collinsite (Ca2Mg(PO4)2·2H2O), Mg-on-Ca antisite (Mg_Ca)
functional: r2SCAN with HSE06 band edges
remark: further charges may be stable
emission width at 300 K (electron capture at charge +1): 0.88 eV

SnF4 [I4/mmm, #139], Ga incorporated on the Sn sublattice (Ga_Sn)
functional: r2SCAN+rVV10 with HSE06 band edges
remark: further charges may be stable
emission width at 300 K (electron capture at charge 0): 0.78 eV

cubic SrTiO3 [Pm-3m, #221], Ni incorporated on the Ti sublattice (Ni_Ti)
functional: HSE06 hybrid DFT
remark: further charges may be stable; The perfect crystal gains by a distortion that a defect or a carrier set off in another calculation, so it is probably unstable at 0 K, and these numbers are for the undistorted form
zero phonon line (electron capture at charge -1): 2.44 eV
relaxation energy (electron capture at charge -1): 1.17 eV
mean phonon energy (electron capture at charge -1): 86 meV
lower bound on the Huang Rhys factor (electron capture at charge -1): 13.6
classical barrier to nonradiative capture (electron capture at charge -1): 0.35 eV
emission peak if radiative (electron capture at charge -1): 1.27 eV

Sc2S3 [R-3m, #166]
functional: HSE06 hybrid DFT
computed layer band gap: 2.99 eV